First-principles data

## Ba5Si2As [#140]
r²SCAN results
plasma frequency: 0.22 eV
root-mean-square Fermi velocity: 2.36 ×10⁵ m/s
ωp,min: 0.11 eV
largest principal plasma frequency: 0.26 eV